Calculated properties

r2SCAN predicts that Sr2Ga2Si (C2/m, No. 12) has a R at λ = 450 nm of 44 %, a R at λ = 550 nm of 47 %, a R at λ = 633 nm of 45 % and a R at λ = 650 nm of 45 %.
r2SCAN predicts that TiCoPdSn (I-4m2, No. 119) has an absolute local spin moment on Ti including SOC of 0.23 μB, an absolute local spin moment on Co including SOC of 1.53 μB and a total spin moment (SOC included) of 1.22 μB per formula unit.
r2SCAN gives Sc2Ni3Ge4 (Cmce, No. 64) an EFG tensor eigenvalue V_zz for Sc of -2.05 ×10²¹ V/m², an EFG asymmetry parameter η at the Sc site of 0.81, a magnitude of the Sc quadrupole coupling constant of 10.9 MHz and a highest ν_NQR(Sc) of 2.17 MHz.
r2SCAN gives Ca5Pd2Si (I4/mcm, No. 140) a Ca 3d PDOS at E_F (states/eV/Ca atom) of 0.38, a Pd 4d PDOS at E_F (states/eV/Pd atom) of 0.083 and a Si 3p PDOS at E_F (states/eV/Si atom) of 0.50.
r2SCAN gives NbMn2Al5 (I4/mmm, No. 139) an average Bader volume of Nb of 20.7 Å^3, an average Bader volume of Mn of 16.3 Å^3 and an average Bader volume of Al of 12.5 Å^3.
r2SCAN predicts that Hf2CuC (Cmcm, No. 63) has a Re(ε) at 633 nm of 1.1 and an imaginary permittivity ε″ at 633 nm of 16.
r2SCAN+rVV10 predicts that NbAsO4 (P-1, No. 2) has a shortest As–O bond length of 1.74 Å and a shortest Nb–O bond length of 1.91 Å.
r2SCAN gives Pd6Ga2Al (P4_2/mnm, No. 136) a shortest Pd–Al bond length of 2.50 Å and a shortest Pd–Ga bond length of 2.59 Å.